Calculated properties

compound & space group & functional & remark & CaRuO3–BaRuO3 mixing energy (Pnma endmembers as reference) [meV per atom] \\
\hline
ordered Ba0.25Ca0.75RuO3 & Pm & MS-PBEl & doubtful: it includes the strain energy of another functional's geometry & -4.850 \\